trigonal AgScS$_{2}$ (P$\bar{3}$m1) was studied in G0W0 from r²SCAN (with r²SCAN's spin-orbit coupling added), where its minimum vertical band gap from one-shot GW with spin-orbit coupling equals 2.35 eV and its theoretical ΔE$_{g}$ (direct minus fundamental, SOC-corrected G0W0) equals 0.25 eV.
Within G0W0 from r²SCAN (with r²SCAN's spin-orbit coupling added), double perovskite BiNaCs₂F₆ is found to have a minimum vertical band gap from one-shot GW with spin-orbit coupling of 7.57 eV and a theoretical ΔE$_{g}$ (direct minus fundamental, SOC-corrected G0W0) of 0.36 eV.
K2Na3IO6 (C2/m) was studied in G0W0 from r²SCAN (with r²SCAN's spin-orbit coupling added), where its minimum vertical band gap from one-shot GW with spin-orbit coupling equals 5.51 eV and its theoretical ΔE$_{g}$ (direct minus fundamental, SOC-corrected G0W0) equals 0.24 eV.
GaAsP2O8 (C2/c) was studied in G0W0 from r²SCAN (with r²SCAN's spin-orbit coupling added), where its minimum vertical band gap from one-shot GW with spin-orbit coupling equals 7.42 eV and its theoretical ΔE$_{g}$ (direct minus fundamental, SOC-corrected G0W0) equals 0.07 eV.
Within G0W0 from r²SCAN (with r²SCAN's spin-orbit coupling added), trigonal Sr$_{2}$MgH$_{6}$ (P$\bar{3}$m1) is found to have a minimum vertical band gap from one-shot GW with spin-orbit coupling of 5.28 eV and a theoretical ΔE$_{g}$ (direct minus fundamental, SOC-corrected G0W0) of 0.41 eV.
Within G0W0 from r²SCAN (with r²SCAN's spin-orbit coupling added), KBr3 (R-3m) is found to have a minimum vertical band gap from one-shot GW with spin-orbit coupling of 4.38 eV and a theoretical ΔE$_{g}$ (direct minus fundamental, SOC-corrected G0W0) of 0.36 eV.
Within G0W0 from r²SCAN (with r²SCAN's spin-orbit coupling added), tetragonal CsAuO (I4/mmm) is found to have a minimum vertical band gap from one-shot GW with spin-orbit coupling of 2.98 eV and a theoretical ΔE$_{g}$ (direct minus fundamental, SOC-corrected G0W0) of 0.01 eV.
Within G0W0 from r²SCAN, monoclinic Sc$_{4}$O$_{4}$(OH)$_{3}$F (Pm) is found to have a minimum vertical band gap from one-shot GW with spin-orbit coupling of 7.66 eV and a theoretical ΔE$_{g}$ (direct minus fundamental, SOC-corrected G0W0) of 0.03 eV.
Within G0W0 from r²SCAN (with r²SCAN's spin-orbit coupling added), RaBaNH (R-3m) is found to have a minimum vertical band gap from one-shot GW with spin-orbit coupling of 1.84 eV and a theoretical ΔE$_{g}$ (direct minus fundamental, SOC-corrected G0W0) of 0.00 eV.
monoclinic SrTiGeO$_{5}$ (Cc) was studied in G0W0 from r²SCAN (with r²SCAN's spin-orbit coupling added), where its minimum vertical band gap from one-shot GW with spin-orbit coupling equals 5.24 eV and its theoretical ΔE$_{g}$ (direct minus fundamental, SOC-corrected G0W0) equals 0.14 eV.
orthorhombic Ge$_{2}$SeBr$_{2}$ (Pmn2$_{1}$) was studied in G0W0 from r²SCAN (with r²SCAN's spin-orbit coupling added), where its minimum vertical band gap from one-shot GW with spin-orbit coupling equals 2.08 eV and its theoretical ΔE$_{g}$ (direct minus fundamental, SOC-corrected G0W0) equals 0.43 eV.
cubic NaLi$_{2}$Sb (Fm$\bar{3}$m) was studied in G0W0 from r²SCAN (with r²SCAN's spin-orbit coupling added), where its minimum vertical band gap from one-shot GW with spin-orbit coupling equals 2.80 eV and its theoretical ΔE$_{g}$ (direct minus fundamental, SOC-corrected G0W0) equals 1.18 eV.
Within G0W0 from r²SCAN (with r²SCAN's spin-orbit coupling added), hexagonal barium hydride nitride (Ba$_{2}$NH) (P6$_{3}$/mmc) is found to have a minimum vertical band gap from one-shot GW with spin-orbit coupling of 2.65 eV and a theoretical ΔE$_{g}$ (direct minus fundamental, SOC-corrected G0W0) of 0.02 eV.
Within G0W0 from r²SCAN (with r²SCAN's spin-orbit coupling added), TlInF6 (R-3) is found to have a minimum vertical band gap from one-shot GW with spin-orbit coupling of 6.15 eV and a theoretical ΔE$_{g}$ (direct minus fundamental, SOC-corrected G0W0) of 0.00 eV.
rhombohedral cesium lead trifluoride (CsPbF$_{3}$) (R3c) was studied in G0W0 from r²SCAN (with r²SCAN's spin-orbit coupling added), where its minimum vertical band gap from one-shot GW with spin-orbit coupling equals 5.31 eV and its theoretical ΔE$_{g}$ (direct minus fundamental, SOC-corrected G0W0) equals 0.00 eV.
Within G0W0 from r²SCAN (with r²SCAN's spin-orbit coupling added), monoclinic barium tellurite (BaTeO$_{3}$) (P2$_{1}$/m) is found to have a minimum vertical band gap from one-shot GW with spin-orbit coupling of 4.78 eV and a theoretical ΔE$_{g}$ (direct minus fundamental, SOC-corrected G0W0) of 0.00 eV.
cotunnite-type strontium dihydride (Pnma) was studied in G0W0 from r²SCAN (with r²SCAN's spin-orbit coupling added), where its minimum vertical band gap from one-shot GW with spin-orbit coupling equals 6.12 eV and its theoretical ΔE$_{g}$ (direct minus fundamental, SOC-corrected G0W0) equals 0.79 eV.
trigonal BaCdSbH (P$\bar{3}$m1) was studied in G0W0 from r²SCAN (with r²SCAN's spin-orbit coupling added), where its minimum vertical band gap from one-shot GW with spin-orbit coupling equals 1.26 eV and its theoretical ΔE$_{g}$ (direct minus fundamental, SOC-corrected G0W0) equals 0.00 eV.
CsMg2BiH2 (P-3m1) was studied in G0W0 from r²SCAN (with r²SCAN's spin-orbit coupling added), where its minimum vertical band gap from one-shot GW with spin-orbit coupling equals 2.05 eV and its theoretical ΔE$_{g}$ (direct minus fundamental, SOC-corrected G0W0) equals 0.09 eV.
Within G0W0 from r²SCAN (with r²SCAN's spin-orbit coupling added), monoclinic CaSbS$_{2}$I (C2/m) is found to have a minimum vertical band gap from one-shot GW with spin-orbit coupling of 2.23 eV and a theoretical ΔE$_{g}$ (direct minus fundamental, SOC-corrected G0W0) of 0.03 eV.
rhombohedral germanium monotelluride was studied in G0W0 from r²SCAN (with r²SCAN's spin-orbit coupling added), where its minimum vertical band gap from one-shot GW with spin-orbit coupling equals 0.91 eV and its theoretical ΔE$_{g}$ (direct minus fundamental, SOC-corrected G0W0) equals 0.29 eV.